DFT results

Task: estimate the MACE-MPA-0 (machine-learned potential) result for Sb_Si in TiTaSi2 [Immm, #71] (1 in every 16, with +1% equibiaxial strain parallel to (010) in the ordered crystal's frame).
Answer: substitution energy E_sub 0.9 eV